Ca6PAs3 (R-3m) by DFT-LDA -> electron effective mass 0.57 m₀
MgCdZnO3 (P3m1), -0.75% uniaxial strain along [1-100] by WC -> electron effective mass 0.19 m₀
Ga5AlAs6 (P3m1), -2.4% biaxial strain in the (0001) plane by DFT (PBEsol) -> electron effective mass 0.05 m₀
In3GaSe2S2 (R3m) by DFT-LDA -> electron effective mass 0.09 m₀
AlNbO4 (aluminum niobate) (P-4m2) by DFT (PBEsol) (remark: doubtful) -> electron effective mass 0.68 m₀
In2Ga3AlAs6 (P1), -1.2% biaxial strain in the (001) plane by r2SCAN meta-GGA -> electron effective mass 0.06 m₀
Zn2TiSnO6 (C2/m) by RPBE+U -> electron effective mass 0.35 m₀
WMoSe2Te2 (P-6m2) by rev-vdW-DF2 -> electron effective mass 0.70 m₀
Al3PAsSb (P3m1) by r2SCAN meta-GGA -> electron effective mass 0.34 m₀
Sb2Se3 (antimony selenide) (Pnma), +3% uniaxial strain along [010], other dimensions held by PBE+D3(BJ) (remark: doubtful) -> electron effective mass 0.25 m₀ [measured: unstrained Sb2Se3 (Pnma): electron mass 2.2 m_e]
B4N3P (Cm), +1.5% biaxial strain in the (001) plane by optB88-vdW -> electron effective mass 0.45 m₀
GeBi3SbTe7 (P3m1), +1.2% biaxial strain in the (0001) plane by r2SCAN+rVV10 -> electron effective mass 0.15 m₀
Ta2O5 (tantalum pentoxide) (Pmm2), -3% biaxial strain in the (001) plane by r2SCAN+rVV10 -> electron effective mass 0.60 m₀
orthorhombic SiSe2 (Ibam), -1.5% biaxial strain in the (100) plane by DFT-LDA (remark: doubtful: it relaxed to a cell whose proportions differ from the given one's by over 8%) -> electron effective mass 0.44 m₀
Ge3SnO8 (Immm) by GLLB-SC -> electron effective mass 0.26 m₀
BaPbO3 (barium metaplumbate) (Imma), +1% uniaxial strain along [100] by GLLB-SC -> electron effective mass 0.40 m₀
Cd2SeS (P-4m2), -1% uniaxial strain along [100] by DFT (PBE) -> electron effective mass 0.09 m₀
Al2Se3 (aluminum selenide) (R3), +1.5% biaxial strain in the (0001) plane by r2SCAN meta-GGA -> electron effective mass 0.20 m₀
KInF4 (potassium tetrafluoroindate) (I4/mcm) by DFT (PBE) -> electron effective mass 0.59 m₀
ScGaAl2N4 (Pm), +4.5% biaxial strain in the (010) plane by revPBE -> electron effective mass 0.30 m₀
ZrGeSi4N8 (Pm) by GFN1-xTB (tight binding) (remark: doubtful) -> electron effective mass 3.63 m₀
Pb2HfZrO6 (I4mm), at 5 GPa by DFT (PBEsol) -> electron effective mass 0.31 m₀
NbS2Cl2 (C2/m), -1.2% uniaxial strain along [001] by PBE+D3(BJ) (remark: doubtful) -> electron effective mass 2.29 m₀
Sc3AlB2N6 (Cm), on the lattice of Ga3AlB2N6 by rev-vdW-DF2 -> electron effective mass 1.60 m₀